DFT results

Q: What does PET-OMAD-S (machine-learned potential) give for HfTi4MoN6(100) (space group C2/m) (film 9.1 angstroms in thickness)?
A: The E_surf is 2.63 J m⁻².

Task: estimate the HSEsol result for MgPdGa(10-10) (space group P-62m) (film 14.9 angstroms in thickness).
Answer: E_vac − E_F 4.29 eV

Task: estimate the LDA result for a Cu substitutional on Zn in Ti3ZnN (space group Cmcm) (Cu doping level: 16.7%).
Answer: density of states within about 0.4 eV of the Fermi energy 0.749 states/eV per atom

Q: What does GGA-PBEsol give for neutral Cu at an interstitial site in Ag6TaNbS8 (space group P-4m2) (relative to the pure elements, supercell of 32 atoms)?
A: The energy of formation is 1.18 eV.